First-principles data

SrZnOTe (P63mc, hexagonal) (+0.75% biaxial strain in the (10-10) plane) was studied in DFT-HSE06, where its computed band gap equals 2.8 eV. Na3AuSe2 (R-3c, rhombohedral) was studied in DFT-HSE06, where its computed band gap equals 2.9 eV. Within evGW0@PBEsol, NaYSSe (R3m, rhombohedral) is found to have a computed band gap of 3.4 eV. Within DFT-HSE06, Sn3Ge8Si (P3m1, trigonal) (+6.75% shear strain between [11-20] and [0001]) is found to have a computed band gap of 0.0 eV. Within SCAN, Al3BAs4 (Pmm2) is found to have a computed band gap of 1.1 eV. Within DFT-r2SCAN, Mg2HgSTe2 (Imm2) is found to have a computed band gap of 1.4 eV. Within rev-vdW-DF2, PbSi7 (Cmm2, orthorhombic) is found to have a computed band gap of 0.0 eV. Within DFT-HSE06, HfNi2Ga (Fm-3m, cubic) (on the lattice of TiNi2Ga) is found to have a computed band gap of 0.0 eV. Mg2ScPt3 (P4/mmm, tetragonal) was studied in HSE12, where its computed band gap equals 0.0 eV. BeTe (F-43m) (+2.25% shear strain between [110] and [001]) was studied in GLLB-SC, where its computed band gap equals 3.0 eV. In experiments on unstrained BeTe (zinc blende, F-43m), the band gap is 2.8 eV (300 K, indirect, optical reflection). Sr2PtSe (R-3m, rhombohedral) was studied in DFT-HSE06, where its computed band gap equals 1.8 eV. HfCu4Zn (F-43m) was studied in DFT-HSE06, where its computed band gap equals 0.0 eV. YSi (P21/m, monoclinic) was studied in r2SCAN+rVV10, where its computed band gap equals 0.0 eV. Measurements on YSi (Cmcm) find a band gap of 0 eV (metallic, no gap). Sr2Cu2CoO2S2 (I4/mmm, tetragonal) was studied in DFT-HSE06, where its computed band gap equals 0.0 eV. MgHg2Zn2Te5 (I-4m2, tetragonal) was studied in DFT-r2SCAN, where its computed band gap equals 0.7 eV. Within WC, CaInCl3 (Cmcm, orthorhombic) is found to have a computed band gap of 3.3 eV.